## MgY<sub>2</sub>Te<sub>4</sub> in R-3m
r2SCAN+D3(BJ) results
effective mass of electrons: 0.45 m0

## Cs<sub>3</sub>Au<sub>2</sub>Cl in Immm
DFT-LDA results
effective mass of electrons: 0.49 m0

## LiCd<sub>2</sub>GaS<sub>4</sub> in I-42m
TASK results
effective mass of electrons: 0.29 m0

## Sn<sub>2</sub>OFBr in Cmme
DFT (PBEsol) results
effective mass of electrons: 0.30 m0

## Be<sub>2</sub>SnZn<sub>2</sub>S<sub>5</sub> in Imm2
MGGAC results
effective mass of electrons: 0.39 m0

## CsAuHgTe2 in Cmme
DFT (PBEsol) results
effective mass of electrons: 0.38 m0

## AgAu2TeSe3I in Cm
AK13 results
remark: doubtful
effective mass of electrons: 0.45 m0

## ScIn<sub>2</sub>AlN<sub>4</sub> in P2/m
DFT-LDA results
effective mass of electrons: 0.30 m0

## MgAg<sub>2</sub>SiSe<sub>4</sub> in I-4
DFT (PBEsol) results
effective mass of electrons: 0.13 m0

## Hg<sub>2</sub>I<sub>4</sub>BrCl in P1
rVV10 results
effective mass of electrons: 0.45 m0

## Rb<sub>4</sub>H<sub>3</sub>I in Pm-3m
DFT (PBEsol) results
effective mass of electrons: 0.52 m0

## CaMg<sub>2</sub>Sb<sub>2</sub> in P-3m1, ε<sub>biax</sub> = +1% in the (0001) plane
DFT-LDA results
effective mass of electrons: 0.29 m0

## BeCdPb<sub>2</sub>P<sub>4</sub> in I-4
TASK results
effective mass of electrons: 0.20 m0

## CsGaNH in P3m1
TASK results
effective mass of electrons: 0.45 m0

## AlBiCl<sub>6</sub> in P312
r2SCAN+D3(BJ) results
effective mass of electrons: 1.40 m0

## LiCa<sub>2</sub>NSe in P4/mmm
LAK results
effective mass of electrons: 0.39 m0

## Na2CdGeSe4 in I-4
DFT (PBEsol) results
effective mass of electrons: 0.21 m0

## RbLuO<sub>2</sub> in P6<sub>3</sub>/mmc
DFT (r2SCAN) results
remark: doubtful
effective mass of electrons: 0.58 m0

## CsTl<sub>2</sub>InBr<sub>4</sub> in P2/m
DFT (r2SCAN) results
remark: doubtful
effective mass of electrons: 0.40 m0

## In2Ga2SSe3 in Cm
rMS-RPBEl results
effective mass of electrons: 0.18 m0

## KTl<sub>2</sub>InBr<sub>4</sub> in P2/m
DFT (PBEsol) results
remark: doubtful
effective mass of electrons: 0.31 m0

## CaBeZnTe<sub>3</sub> in P3m1
DFT (r2SCAN) results
effective mass of electrons: 0.18 m0

## Cs<sub>2</sub>SrF<sub>4</sub> in I4/mmm
LDA (VWN) results
effective mass of electrons: 0.46 m0

## Li<sub>2</sub>HfBr<sub>6</sub> in P-31m
DFT-LDA results
remark: doubtful
effective mass of electrons: 1.64 m0